Calculated properties

With GGA-PBEsol, we obtain for Cu2Ge2La (space group I4/mmm) an E_f of -0.60 eV per atom.
With GGA-PBEsol, we obtain for BaEuO6Sn2 (space group P4/mmm) an E_f of -2.29 eV per atom.